DFT results

4H-silicon carbide, F–Be complex (F_i–Be_Si), 4H polytype, charge 0, spin 1/2, on the hexagonal site of Si, about Cs symmetry, nucleus: Si with 4 C at 1.85 to 1.91 Å, 1.85 Å from the atom with the most spin, mean of 2 alike | DFT-HSE06 (remark: the isotropic part lacks core polarization) | ²⁹Si Fermi contact term 30.1 MHz | ²⁹Si dipolar hyperfine coupling T (A∥ = a_iso + 2T) 0.54 MHz
diamond cubic silicon (Fd-3m), H–Ag complex (H_i–Ag_Si), charge 0, spin 1, about C3v symmetry, nucleus: Si with 1 H at 1.49 Å and 3 Si at 2.33 Å, 4.29 Å from the atom with the most spin | DFT-HSE06 (remark: not fully relaxed; the isotropic part lacks core polarization) | ²⁹Si Fermi contact term 3.98 MHz | ²⁹Si dipolar hyperfine coupling T (A∥ = a_iso + 2T) 0.28 MHz
zircon-type hafnium silicate, Hf-site Mn, charge -2, spin 5/2, about D2d symmetry, nucleus: Si with 4 O at 1.60 to 1.64 Å, 3.0 Å from the atom with the most spin, mean of 2 alike | PBEsol on HSE06 geometries (remark: the isotropic part lacks core polarization) | ²⁹Si Fermi contact term 0.23 MHz | ²⁹Si dipolar hyperfine coupling T (A∥ = a_iso + 2T) -0.53 MHz
β-Si3N4 (P63/m), Mg on Si's site next to Si on N's site, charge -2, spin 1/2, on the N site with 3 Si at a mean 1.74 Å, about Cs symmetry, nucleus: Si with 2 Si at 2.21 Å and 1 Mg at 2.46 Å, part of the defect and with the most spin | DFT-HSE06 (remark: the isotropic part lacks core polarization) | ²⁹Si Fermi contact term -51.3 MHz | ²⁹Si dipolar hyperfine coupling T (A∥ = a_iso + 2T) -72.1 MHz